crystalline IrOs/a-ZrO2, with 2 interfacial O atoms per nm² was studied in r²SCAN (remark: a learned potential made the glass), where its vacuum WF of the gate electrode with the dielectric removed equals 5.832 eV and its work of separation W_sep without relaxation equals 1.942 J m⁻². W on amorphous ZrO2 was studied in r²SCAN (remark: a learned potential made the glass), where its vacuum WF of the gate electrode with the dielectric removed equals 4.289 eV and its work of separation W_sep without relaxation equals 3.154 J m⁻².